Simulation summary

formula & system & functional & remark & shift of the vacuum level by the adsorbate (relative to the adsorbate-free surface) [eV] \\
\hline
hydroxylated monoclinic ZrO2(-111), with 4.5 bridging OH per nm² & intact adsorbed Si2H6, coverage 0.75 per nm² & r2SCAN on r2SCAN+rVV10 geometries & a bond of the surface opens & 0.55 \\
HfO$_{2}$($\bar{1}$11) (monoclinic, fluorinated, F coverage 18.3 nm⁻²) & intact adsorbed AlEt3, coverage 0.76 per nm² & r2SCAN on r2SCAN+rVV10 geometries & the surface is metastable, as it has a lower form; partly dissociated, with a bond stretched by over 18%; a bond of the surface opens & -0.72 \\